amorphous InGaZnO4 (cooled at 270 K/ps), O atom (bonded to 1 In, 1 Ga and 1 Zn; 3.53 Å from the defect) at interstitial H (charge -1; as a hydroxyl; nearest metals Zn at 2.4 Å, Zn at 2.4 Å, In at 2.5 Å, Ga at 2.6 Å and In at 2.6 Å); LAK on r2SCAN geometries (remark: such values missed their lab check; a learned potential made the glass; metals trap two of the electrons, and in HSE06 such forms are almost never as stable as charge +1; the sign means little, as η is near 1); quadrupole coupling C_Q of ¹⁷O: 5.15 MHz